First-principles data

| Compound | Space group | System | Theory | Result |
|---|---|---|---|---|
| beta-Si3N4 | P63/m | (0001) surface, 4.4 Å film | GGA-PBEsol | IP 5.9 eV |
| Zn4SeS3 | P-43m | - | LDA | mean atomic volume 19 Å³/atom |